First-principles data

With r2SCAN+rVV10//rev-vdW-DF2, we obtain for CH2CH(a) → CH2C(a) + H(a) on the Ru(0001) facet (remark: not checked against measurements) a reaction energy relative to isolated adsorbed species, without coadsorbate interactions of -0.57 eV.